We ran r²SCAN+rVV10 on K2Na2P2Zn (No. 166) and found that its theoretical band gap is 1.28 eV.
We ran r²SCAN, quasi-harmonic to first order on CMo2Si3Ti3 (No. 193) and found that its thermal expansion along c at 300 K by r2SCAN is 10.3 10⁻⁶/K.
When BaGe2Pt2 (No. 129) is calculated with r²SCAN+rVV10, the volume is 20.6 Å³ per atom.
When disilicon dinitride oxide (Si2ON2) (No. 36) is calculated with r2SCAN meta-GGA, the least direct gap in r2SCAN, from whose bands the model starts is 5.69 eV.
When Rb2ZnTiO4 (Pc) is calculated with r2SCAN meta-GGA, the density is 4.13 g/cm³, the energy above competing phases is 10 meV/atom and the cohesive energy is 4.74 eV/atom.
When rock-salt sodium hydride (carriers: holes) is calculated with PBEsol, with the gap widened to HSE06's, the electronic permittivity with the gap widened to HSE06's is 2.9 and the static permittivity with the gap widened to HSE06's is 9.0.
We ran r2SCAN meta-GGA on potassium hydrogen carbonate (KHCO3) (No. 1) and found that its largest coupling of a longitudinal thickness vibration is 17.7 %, its largest longitudinal piezoelectric strain coefficient is 25.1 pC/N, its largest longitudinal piezoelectric stress coefficient is 0.79 C/m², its largest longitudinal piezoelectric voltage coefficient is 387.6 mV m/N, its hydrostatic piezoelectric coefficient is 6.4 pC/N and its largest piezoelectric shear coefficient is 44.2 pC/N.
We ran r2SCAN meta-GGA on Na2Cu2MgTe3 (P63mc) and found that its magnetic moment is 0.00 μB per atom.
When KBe2Br3Cl2 (C2) is calculated with DFT (PBEsol), the formation energy is -1.38 eV per atom.
When C2Pb2TiZr3 (No. 156) is calculated with r2SCAN meta-GGA, the plasma energy in r2SCAN is 4.64 eV, the resistivity at 300 K of a square wire 8 nm wide in r2SCAN is 24.3 μΩ cm, the phonon-limited resistivity at 77 K by Ziman's formula in r2SCAN is 3.18 μΩ cm, the rise of the phonon-limited resistivity with temperature at 300 K in r2SCAN is 0.39 % per K, the Drude lifetime of the electrons at 300 K in r2SCAN is 10.6 fs and the ratio of the highest to the lowest resistivity by direction in r2SCAN is 6.16.
We ran r2SCAN meta-GGA on H2Lu2O4Zr (No. 139) and found that its density is 8.01 g/cm³, its energy above competing phases is 81 meV/atom and its cohesive energy is 6.19 eV/atom.
When CdTiGeO5 (Cc) is calculated with r2SCAN meta-GGA, the theoretical band gap is 3.09 eV.